Simulation summary

Calculations on zinc-blende mercury(II) selenide (-1.5% uniaxial deformation along [111], cell otherwise fixed) with PBEsol+D3(BJ) yield a strain energy E_s of 1.787 meV atom⁻¹ and a stress along the uniaxial loading direction (positive for tension) of -1.271 GPa.
With HSE06, we obtain for MgAu2ZnAl (#156) a cell volume per atom of 18.2 Å^3/atom.
Calculations on InGa2AlAs4 (Pmm2) (+1.6% biaxial strain in the (100) plane) with SevenNet-0 (machine-learned potential) yield a cell volume per atom of 25.6 Å^3/atom.
With AM05, we obtain for SrCaAu2Zn (#44) a density of electronic states g(E) within roughly 0.2 eV on either side of the Fermi level of 0.476 states/eV per atom.
Calculations on ZrTiSi (#189) with PBEsol+DMFT yield a highest long-lived on-site d-electron moment in the paramagnetic (PM) phase of 0.133 μ_B, a largest instantaneous d-shell magnetic moment of 1.631 μ_B and a mass enhancement m*/m of 1.106.
With r2SCAN, we obtain for InGa2Al2P5 (#160) a hole effective mass (harmonic mean over directions) of 0.337 m0.
Calculations on GaSbSSe2 (#156) with r2SCAN+D3(BJ) yield a cell volume per atom of 23.4 Å^3/atom.
Calculations on ZrTiGe (P-62m) with r2SCAN+rVV10 (remark: doubtful: it includes the strain energy of another functional's geometry) yield a heat of formation of -0.86 eV/atom.